First-principles data

| Crystal | Space group | System | Method | Remark | Result |
|---|---|---|---|---|---|
| C | Fd-3m | Y on C's site, neutral, 1 unpaired electron, 1e20 defects/cm³ | r2SCAN + T-matrix and Boltzmann transport | this method missed its lab check; leaves out scattering by the defect's spin or reorientation; rough, as a distortion around the defect is nearly unstable | drop in κ_lat at T = 300 K 86 %; excess thermal resistivity at 300 K 2.6 m K/kW |
| H-terminated Si(001)-(2×1) with a subsurface C neighbour (one atom, just below the reaction site) | - | reaction H* + H* → H2(g) (recombinative desorption) at neighbouring atoms of two dimers in one row (Si-H and Si-H), in-plane supercell area 2.36 nm² | r2SCAN+rVV10 | - | TS distance between the two H atoms that become bonded 0.99 Å; R(Si-H) in the transition-state geometry, shorter of the two bonds broken 1.92 Å; R(Si-H) in the transition-state geometry, longer of the two bonds broken 1.96 Å; lower bound on the size of the imaginary frequency along the reaction coordinate at the TS 791 cm⁻¹ |
| substitutional Al on the Ru site at the Σ7(321)[-111] symmetric tilt grain boundary in CsCl-type RuAl | - | with 1.0 solute atoms per square nanometre | r²SCAN | not checked against measurements | minimum E_seg with respect to an equivalent bulk RuAl site (negative if bound) -0.60 eV |
| loss of one H atom from adsorbed SiH4 to the Cu(111) surface, leaving SiH3* and H* | - | - | rev-vdW-DF2 | not checked against measurements | reaction energy for separately adsorbed reactants and products -0.46 eV |
| a-In-Zn-O (cation ratio In:Zn = 1:2) | - | Zn atom (bonded to 4 O at 1.90 to 2.15 Å), non-defective cell, melt-quench realization 2 | r2SCAN with semicore states | such values missed their lab check; a learned potential made the glass | ⁶⁷Zn quadrupolar coupling constant C_Q 26.5 MHz |
| an isolated pair of neutral P and Ga atoms | - | lowest electronic state found, relative to the separate atoms | scalar-relativistic PBE0 | not checked against measurements | interaction energy ΔE_int at 0.5 Å 911.8 eV; interaction energy ΔE_int at 0.6 Å 517.1 eV; interaction energy ΔE_int at 0.7 Å 290.1 eV; interaction energy ΔE_int at 0.8 Å 169.4 eV; interaction energy ΔE_int at 0.9 Å 103.9 eV; interaction energy ΔE_int at 1 Å 66.20 eV |
| underdense amorphous InGaZnO4 of density 4.75 g/cm³ | - | O atom (bonded to 3 In; 2.62 Å from the defect) at an O vacancy (charge +2; the missing O was bonded to 2 In and 1 Ga; nearest metals Ga at 2.0 Å, In at 2.4 Å, Zn at 2.8 Å, Ga at 2.8 Å and In at 2.8 Å) | r²SCAN | such values missed their lab check; a learned potential made the glass; includes a lasting rearrangement of the glass | NQCC C_Q for ¹⁷O 6.03 MHz; asymmetry parameter of the nuclear quadrupole interaction 0.42 |
| Mo | Im-3m | adsorbed atomic C on the (110) surface, unreconstructed, with the step along [1-11], on the vicinal (5 4 -1) surface with terraces 11.5 Å wide, one C per 8.1 Å of step, with C at the step, bonded to 2 Mo of the step's edge and 1 Mo of the terrace | GGA-PBEsol | - | Δz above the unrelaxed step-edge atoms 1.00 Å; lateral offset from the unrelaxed step edge toward the lower terrace -0.97 Å; shortest C-Mo interatomic distance 1.99 Å |
| the gas-phase dissociative ionization e⁻ + Hf(CH2SiMe3)Cl3 → HfCl3⁺ + CH2SiMe3 + 2 e⁻ | - | - | r2SCAN-D4//ωB97X-D3(BJ) | not checked against measurements | thermodynamic threshold energy at 0 K 11.14 eV |
| neutral complex [Cu(H2PO4)(H2O)3] in water | - | roughly tetrahedral, singlet, ligand bound by 1 phosphoryl O, protonated at phosphoryl O ×2; ligand, in any protonation state: phosphate | B3LYP-D4/C-PCM with no outer waters | - | bond length from Cu to the ligand's phosphoryl O 2.005 Å; minimum Cu–O(H2O) bond distance 2.029 Å; greatest copper–oxygen bond length to an aqua ligand 2.380 Å |
| Si(100)-(2×1), with one H on each dimer atom | - | etch step (*Ge)2(*SiH)SiF + HF(g) + H2O(g) → (*Ge)2SiF2 + *SiH2 + H2O(g) (HF breaking the Si-Si dimer bond, with H2O as the proton's relay; Ge in place of two of the site's Si neighbours), 1.18 nm² cell | HSE06-D3(BJ)//r2SCAN+rVV10 | r2SCAN+rVV10 missed its lab check on barriers | intrinsic activation energy (relative to the adsorbed reactant) 1.09 eV; ETS relative to the separated reactants 0.36 eV; activation energy of the reverse reaction, measured from the adsorbed products 1.94 eV |
| reaction Ru(C2H5)Cp(CO)2* + O* → Ru(cyclo[CCHCHCHCH])(C2H5)(CO)2* + OH* on Ru(0001) precovered with 5.0 O per nm² | - | slab cell with a surface area of 1.59 nm² | RPBE//rev-vdW-DF2 | - | E_act vs. separately adsorbed reactants 1.06 eV |
| SnF(OH)2⁺ → F⁺ + Sn(OH)2 in the gas phase | - | - | ωB97M-V//ωB97X-D3(BJ) | not checked against measurements | D(0 K) 11.61 eV |
| V_O in amorphous In-Ga-Zn-O (In:Ga:Zn = 2:1:3 at. ratio) | - | sample #3 (162 atoms), Fermi level at the CBM, relative to ½O2 | r²SCAN | a learned potential made the glass; not checked against measurements | E_form (q = 0, most stable site) 2.96 eV |
| beta-Si3N4 | P63/m | complex of a vacancy on the silicon sublattice and carbon substituting for silicon, charge 0, spin 1, about C1 symmetry, nucleus: Si with 4 N at 1.70 to 1.84 Å, 3.02 Å from the atom with the most spin | DD-PBE0 on HSE06 geometries | the ground state is unsure; the isotropic part lacks core polarization | ²⁹Si isotropic hf coupling (Axx + Ayy + Azz)/3 5.93 MHz; b(²⁹Si) (A∥ = a + 2b) -0.66 MHz |
| an isolated pair of neutral Cu and Ge atoms | - | lowest electronic state found | scalar-relativistic r2SCAN | - | ΔE from the lowest to the next-lowest electronic configuration found at R = 1.6 Å 0.30 eV; ΔE from the lowest to the next-lowest electronic configuration found at R = 1.8 Å 0.60 eV; ΔE from the lowest to the next-lowest electronic configuration found at R = 2 Å 0.77 eV |
| monoanion [Ge(C6H5O7)(OH)2(H2O)]⁻ in water solution | - | octahedral, singlet, ligand bound by 1 alcohol O and 2 carboxyl O, protonated at carboxyl O; ligand, in any protonation state: citrate | ωB97M-V/SMD//B3LYP-D4 with no outer waters | - | HOMO energy -9.955 eV; lowest unoccupied molecular orbital (LUMO) energy (state may be diffuse) 0.695 eV; solvation energy from a continuum solvent model -305.0 kJ/mol; total dipole moment (COM origin) 9.49 D |
| monoclinic (P21/c) Hf0.5Zr0.5O2 with C on 3.12% of the cation sites | - | stress-free, one quasi-random Zr16Hf15CO64 cell | HSE | not checked against measurements | calculated E_gap (counting any defect levels) 5.42 eV |
| α-Al2O3 | R-3c | copper substituting for aluminum, charge -1, spin 1/2, about C1 symmetry, nucleus: O with 4 Al at 1.84 to 2.01 Å, 4.18 Å from the atom with the most spin | r2SCAN on HSE06 geometries | in a test radical the isotropic part was over 25% off the all-electron value | ¹⁷O A_iso -3.33 MHz; axial component of the ¹⁷O hyperfine tensor, (A∥ − A_iso)/2 -1.01 MHz |
| SiO2 (amorphous) | - | reaction Si-O + CH3OH → Si-OCH3 + H-O of one molecule with one Si-O bond, single typical site: bond length 1.62 Å, Si under attack with 4 O neighbors, departing O with 2 Si neighbors and a bond angle of 142° | r2SCAN+rVV10 | this method missed its lab check on reaction energies; a learned potential made the glass | Gibbs free energy of reaction at 25 °C with each gas at 1 bar 1.12 eV; Gibbs free energy of reaction at 400 °C with each gas at 1 bar 1.79 eV; Gibbs free energy of reaction at 900 °C with each gas at 1 bar 2.64 eV |
| CF3C(O)2CC(CF3)O* dissociation into CC(CF3)O* and CF3C(O)O* on Rh(211) | - | - | optB88-vdW//rev-vdW-DF2 | the same calculation in rev-vdW-DF2 missed its lab check | energy barrier for the surface reaction from the adsorbed initial state 0.29 eV |
| phosphosilicate glass with one P to eight Si (modelled as Si32P4O74) | - | reaction P-O + HCl → P-Cl + H-O of one molecule with one P-O bond, at one 1.57 Å bond picked as typical, with the attacked P bonded to 4 O, and the leaving O to 1 P and 1 Si at an angle of 122° to the bond | r2SCAN+rVV10 | this method missed its lab check on reaction energies; the glass is a bond-switching model; other bonds change too | ΔE_rxn (vs. free molecule + empty glass, negative = favourable) 1.05 eV |
| gaseous ZnMe(OSiH3) | - | name: methyl(siloxo)zinc | ωB97M-V//ωB97X-D3(BJ) | - | proportion of O 2p character in the vertically ionised molecular orbital 60 %; proportion of H 1s character in the vertically ionised molecular orbital 32 %; proportion of Si 3p character in the vertically ionised molecular orbital 4 %; r.m.s. radius of the orbital that loses an electron on vertical ionisation 1.6 Å |
| the aqueous cleavage of the Si-O bond of Si(OSiH3)(OH)2-OSiH3 (a cluster model of SiO2) by H3PO4 with H3O⁺ | - | 3 further explicit waters, etchant at 1 mol/L, its parts already together, associative path | PBE0-D3(BJ)/SMD//B3LYP-D4 | this method missed its lab check; the change with temperature is unreliable | log10 of the pseudo-first-order Eyring rate constant per bond in s⁻¹ at 80 °C and 1 mol/L preassociated etchant 1.7; log10 of the pseudo-first-order Eyring rate constant per bond in s⁻¹ at 160 °C and 1 mol/L preassociated etchant 1.7 |